Calculated properties

r2SCAN gives an Mo atom inserted into amorphous La$_{2}$Si$_{2}$O$_{7}$ (total charge +3, E$_{F}$ halfway between the band edges, sample mean over cells with the metal at each cell's lowest-energy site) (remark: not checked against measurements; a learned potential made the glass) an E$_{sol}$ (ref. bulk Mo) of 0.60 eV and an E$_{sol}$ vs. isolated Mo atom of -5.01 eV.
optB86b-vdW on r²SCAN geometries gives a substitutional vanadium impurity at the Si site in zirconium disilicide (ZrSi$_{2}$) (space group No. 63) (most favorable crystallographically distinct site, rich conditions limited only by the pure elements or spontaneous vacancies, no other intermetallics or compounds included) (remark: not checked against measurements) a defect formation energy of dissolved V, Zr-rich chemical potentials, bulk V reference of 0.24 eV and a defect formation energy of dissolved V, Si-rich chemical potentials, bulk V reference of 1.24 eV.
RPBE on r²SCAN geometries predicts that a substitutional Rh impurity at the Si site in tantalum disilicide (TaSi$_{2}$) (space group No. 180) (element-rich limits at μ$_{i}$ = μ$_{i}$(pure element) or where a vacancy formation energy reaches zero, other compounds neglected) (remark: not checked against measurements) has a defect formation energy of dissolved Rh, Ta-rich chemical potentials, bulk Rh reference of -0.15 eV and a defect formation energy of dissolved Rh, Si-rich chemical potentials, bulk Rh reference of 0.52 eV.
optB86b-vdW on r²SCAN geometries gives a substitutional Au impurity at the Al site in niobium trialuminide (NbAl$_{3}$) (space group No. 139) (most favorable crystallographically distinct site, rich conditions limited only by the pure elements or spontaneous vacancies, no other intermetallics or compounds included) (remark: not checked against measurements) a defect formation energy of dissolved Au, Nb-rich chemical potentials, bulk Au reference of -0.36 eV and a defect formation energy of dissolved Au, Al-rich chemical potentials, bulk Au reference of 0.20 eV.
r2SCAN gives interstitial Be in tantalum nitride Ta$_{4}$N$_{5}$ (space group No. 87) (remark: not checked against measurements) a dissolution energy of Be, referenced to bulk Be of 0.83 eV.
r2SCAN predicts that an Ni atom inserted into amorphous Al$_{3}$O$_{3}$N (total charge +3, E$_{F}$ halfway between the band edges, sample mean over cells with the metal at each cell's lowest-energy site) (remark: not checked against measurements; a learned potential made the glass; the glass settled further in some cells) has an E$_{sol}$ (ref. bulk Ni) of 4.18 eV and an E$_{sol}$ vs. isolated Ni atom of -0.41 eV.
r2SCAN predicts that one extra Sb atom in carbon-doped silicon oxide (SiCOH) with a 1:3 methyl-to-Si ratio (charge state q = 0, lowest-energy site per supercell, averaged over supercells) (remark: not checked against measurements; the glass is a bond-switching model) has an E$_{sol}$ (ref. bulk Sb) of 2.06 eV and an E$_{sol}$ vs. isolated Sb atom of -0.48 eV.
RPBE on r²SCAN geometries predicts that a substitutional Zr impurity at the Ti site in dititanium nitride (Ti$_{2}$N) (space group No. 136) (remark: not checked against measurements) has a Zr impurity formation energy, referenced to bulk Zr and bulk Ti of 0.50 eV.
PBEsol on r²SCAN geometries gives Al on C's site in HfC (space group Fm-3m) (rich limits set by the pure elements or spontaneous vacancies, ignoring other compounds) (remark: not checked against measurements) a defect formation energy of dissolved Al, Hf-rich chemical potentials, bulk Al reference of 3.58 eV and a defect formation energy of dissolved Al, C-rich chemical potentials, bulk Al reference of 4.79 eV.
RPBE on r²SCAN geometries predicts that Fe on Pd's site in Pd2Si (space group P-62m) (the lowest of the inequivalent sites) (remark: not checked against measurements) has a Fe impurity formation energy, referenced to bulk Fe and bulk Pd of 1.21 eV.
RPBE on rescaled r²SCAN geometries predicts that B trapped at a vacancy of Si in CoSi2 (space group Fm-3m) (B next to 4 Co and 3 Si, including the vacancy's formation, B taken from B2H6 with release of H2, removed Si referred to the pure element) (remark: not checked against measurements) has an energy of solution ΔE$_{sol}$ (ZPE not included) of 1.78 eV and a solution energy including r2SCAN zero-point energy of 1.43 eV.
r²SCAN+rVV10 gives one Kr atom in La$_{2}$Si$_{2}$O$_{7}$ with an amorphous structure (lowest-energy solute site in one amorphous cell, centred 2.49 Å from the nearest atom of the solute-free host, minimum solute–host separation r(Kr–O) = 2.70 Å) (remark: not checked against measurements; a learned potential made the glass) a solution energy (relative to the free gas, negative if bound) of 1.09 eV and a vibrational zero-point contribution to the solution energy E$_{sol}$ of 0.03 eV.